H-Ge(100) surface (2×1, 1 H on each dimer atom), etch step (*Ge)2GeF2 + HCl(g) → (*Ge)GeClF2 + *GeH (HCl breaking the Ge-Ge back bond; once the site has reacted with 1 HF), periodic slab with a lateral area of 1.28 nm² by r²SCAN+rVV10 (remark: its k-points omit Γ, so the gap may be too wide) → highest occupied level of the slab (before the step, relative to vacuum) -5.26 eV, lowest unoccupied level of the slab (before the step, relative to vacuum) -3.79 eV
hydroxylated m-HfO2(001) (7.6 bridging OH/nm²) after adsorption of 5.7 HCl/nm², lateral cell area of 1.05 nm² by r²SCAN+rVV10 (remark: a rebuilt layer, which a real surface needn't reach) → highest occupied level of the slab (relative to vacuum) -8.24 eV, lowest unoccupied level of the slab (relative to vacuum) -4.08 eV
Si(100)-(2×1), with one H on each dimer atom, etch step (*Si)2(*SiH)CH + F2(g) → (*Si)2CHF + *SiHF (F2 breaking the C-Si dimer bond; C in place of the reacting Si atom), 1.18 nm² cell by r²SCAN+rVV10 (remark: its k-points omit Γ, so the gap may be too wide; the product probably lies well above its usual form) → highest occupied level of the slab (after the step, with any gaseous product gone, relative to vacuum) -5.38 eV, lowest unoccupied level of the slab (after the step, with any gaseous product gone, relative to vacuum) -3.67 eV
clean GaN(10-10), etch step *GaCl + HCl(g) → *GaCl-Cl + H (on 1 N) (HCl splitting its H-Cl bond; once the site has reacted with 1 HCl), periodic slab with a lateral area of 0.99 nm² by r²SCAN+rVV10 → highest occupied level of the slab (before the step, relative to vacuum) -6.34 eV, lowest unoccupied level of the slab (before the step, relative to vacuum) -4.35 eV
amorphous Al2O3 with 7.2 OH/nm², inhibitor layer of (diethylamino)trimethylsilane (bound by SiMe3(NEt2) + H* → SiC3H9* + C4H11N), A = 1.11 nm², θ = 0.9 molecules nm⁻² by r²SCAN+rVV10 (remark: one patch of a glass that a learned potential made; the slab has a lower form; this layer may not form) → highest occupied level of the slab (relative to vacuum) -6.45 eV, lowest unoccupied level of the slab (relative to vacuum) -2.24 eV
bare α-quartz SiO2(0001), closed by siloxane bridges, etch step (*O)4Si + HF(g) + H2O(g) → (*O)3SiF + *OH + H2O(g) (HF breaking the Si-O back bond, with H2O as the proton's relay), periodic slab with a lateral area of 1.44 nm² by r²SCAN+rVV10 (remark: one edge is a state of the slab's back) → highest occupied level of the slab (before the step, relative to vacuum) -8.78 eV, lowest unoccupied level of the slab (before the step, relative to vacuum) -2.26 eV
amorphous Si2N2O with surface concentrations [NH2] = 1.7 nm⁻², [OH] = 3.4 nm⁻² and [NH] = 3.4 nm⁻², etch step (*NH)2(*O)SiF + HF(g) + H2O(g) → (*NH)2SiF2 + *OH + H2O(g) (HF breaking the Si-O back bond, with H2O as the proton's relay), cleaving the 1.64 Å bond of the Si initially bound to F, O, N and N at 1.59, 1.64, 1.69 and 1.71 Å, respectively, 1.18 nm² slab cell by r²SCAN+rVV10 (remark: its edge-sharing tetrahedra may be unusually reactive; one patch of a glass that a learned potential made; one site of one small amorphous model; the surface is metastable, as it has a lower form) → highest occupied level of the slab (after the step, with any gaseous product gone, relative to vacuum) -5.83 eV, lowest unoccupied level of the slab (after the step, with any gaseous product gone, relative to vacuum) -1.39 eV, change in the cell's outward dipole (after the step, with any gaseous product gone, from the surface before the step) -0.19 e Å
bare MgO(100), etch step CF3I(g) → CF3 (on 2 Mg and 1 O) + I (on 2 Mg) (CF3I breaking its C-I bond), 1.41 nm² cell by r²SCAN+rVV10 → highest occupied level of the slab (before the step, relative to vacuum) -5.46 eV, lowest unoccupied level of the slab (before the step, relative to vacuum) -1.39 eV, change in the cell's outward dipole (at the transition state, from the surface before the step) -0.57 e Å
a-Si3N4 with 4.3 NH2/nm² and 4.3 NH/nm², etch step (*N)2(*NH)SiF + H2O(g) → (*N)(*NH)SiF(OH) + *NH (H2O breaking the Si-N back bond (to *N)), central Si with r(Si–F) = 1.61 Å and r(Si–N) = 1.70, 1.78, 1.82 Å before reaction, scissile bond 1.82 Å, A_cell = 1.16 nm² by r²SCAN+rVV10 (remark: one patch of a glass that a learned potential made; one site of one small amorphous model; the surface is metastable, as it has a lower form) → highest occupied level of the slab (before the step, relative to vacuum) -4.75 eV, lowest unoccupied level of the slab (before the step, relative to vacuum) -0.89 eV, change in the cell's outward dipole (at the transition state, from the surface before the step) -0.03 e Å, Hirshfeld charge of the reacting N atom (at the transition state) -0.34 e
HCl/wz-ZnO(10-10) adsorption system (4.5 molecules nm⁻², initially bare surface), lateral cell area of 1.34 nm² by HSE06//r²SCAN+rVV10 → highest occupied level of the slab (relative to vacuum) -8.03 eV, lowest unoccupied level of the slab (relative to vacuum) -5.38 eV
Si0.5Ge0.5(100), with OH on each dimer's Si and H on its Ge, on alternate sides of the row, etch step (*Ge)(*GeH)(*Si)Si(OH) + H2O(g) + H2O(g) → (*Ge)(*GeH)Si(OH)2 + *SiH + H2O(g) (H2O breaking the Si-Si back bond, with a second H2O as the proton's relay), at the Si that starts bonded to O at 1.66, Si at 2.36, Ge at 2.40 and Ge at 2.47 Å, whose 2.36 Å bond breaks, 1.22 nm² cell by r²SCAN+rVV10 (remark: its k-points omit Γ, so the gap may be too wide; one random arrangement of the alloy) → highest occupied level of the slab (before the step, relative to vacuum) -4.73 eV, lowest unoccupied level of the slab (before the step, relative to vacuum) -3.24 eV, highest occupied level of the slab (after the step, with any gaseous product gone, relative to vacuum) -4.56 eV
hydroxylated m-ZrO2(-111) (4.5 bridging OH/nm²) after adsorption of 6.0 HF/nm², lateral cell area of 1.33 nm² by HSE06//r²SCAN+rVV10 (remark: a rebuilt layer, which a real surface needn't reach) → highest occupied level of the slab (relative to vacuum) -7.54 eV, lowest unoccupied level of the slab (relative to vacuum) -2.07 eV
amorphous Ta2O5 with 4.7 OH/nm², full inhibitor layer of acetylacetone (enol) (bound by Hacac + OH* → C5H7O2* + H2O), A = 1.27 nm², θ = 3.1 molecules nm⁻² by r²SCAN+rVV10 (remark: one patch of a glass that a learned potential made; the slab has a lower form) → highest occupied level of the slab (relative to vacuum) -5.22 eV, lowest unoccupied level of the slab (relative to vacuum) -2.57 eV
(0001) face of 4H-SiC with a single OH on every outermost silicon, lateral cell area: 0.98 nm² by r²SCAN+rVV10 (remark: on the hexagonally stacked one of this polytype's two terraces) → highest occupied level of the slab (relative to vacuum) -5.79 eV, lowest unoccupied level of the slab (relative to vacuum) -3.00 eV
clean Si(001)-2×1, with its top layer of P, neutral Sn atom on Si's site, periodic cell with a 2.36 nm² cross section by r²SCAN+rVV10 (remark: includes a rearrangement of the surface; its k-points omit Γ, so the gap may be too wide) → highest occupied level of the slab (with Sn in the third atomic layer (under a dimer row), relative to vacuum) -5.81 eV, lowest unoccupied level of the slab (with Sn in the third atomic layer (under a dimer row), relative to vacuum) -4.64 eV
amorphous WO3 with 4.1 OH per nm² (a model of tungsten's native oxide), inhibitor layer of 3-hexyne (bound by hexyne + H* → C6H11*), 1.46 nm² cell, 0.7 molecules per nm² by r²SCAN+rVV10 (remark: one patch of a glass that a learned potential made) → highest occupied level of the slab (relative to vacuum) -6.11 eV, lowest unoccupied level of the slab (relative to vacuum) -5.10 eV
H-covered AlN(000-1), reaction GaH(g) → GaH* (adsorption of a growth species), H on three top atoms in four, 1.00 nm² cell by r²SCAN+rVV10 (remark: its k-points omit Γ, so the gap may be too wide) → highest occupied level of the slab (before adsorption, relative to vacuum) -4.28 eV, lowest unoccupied level of the slab (before adsorption, relative to vacuum) -0.70 eV, highest occupied level of the slab (with the molecule adsorbed, relative to vacuum) -4.49 eV, lowest unoccupied level of the slab (with the molecule adsorbed, relative to vacuum) -2.31 eV
model of the native oxide film on cobalt, wurtzite CoO(0001) with bridging OH at a surface density of 5.7 nm⁻², full inhibitor layer of butanethiol (bound by BuSH + OH* → C4H9S* + H2O), A = 1.40 nm², θ = 5.7 molecules nm⁻² by r²SCAN+rVV10 → highest occupied level of the slab (relative to vacuum) -3.96 eV, lowest unoccupied level of the slab (relative to vacuum) -2.97 eV